La4Zn2O (I4/mmm), (105) surface by r2SCAN+rVV10 → WF 2.80 eV
Sc4TeS2 (Cmcm), (023) surface by r²SCAN → WF 3.09 eV